Calculated properties

r2SCAN, for the best-conducting or the mean polarisation gives TaMn2B4 (tantalum manganese boride) (No. 71) (remark: above a zero of ε1 at 0.94 eV that is too damped to count) an energy of the lowest plasmon for the best-conducting or the mean polarisation of 23.91 eV.
strained cells' levels (r2SCAN, without spin-orbit coupling) gives BaSe2S (No. 113) a holes' deformation potential of 2.1 eV.